compound; space group; system; functional; electron effective mass [m0]
Cs2H2Te; C2/c; +2% biaxial strain in the (010) plane, other dimensions held; HSE; 0.63
Na2H4GaO4Cl; No. 129; -; GGA-PBEsol; 0.44
Ba3As2S8; No. 164; -; BLYP; 0.40
CO2-III; Cmce; +2.4% uniaxial strain along [100]; GLLB-SC; 0.76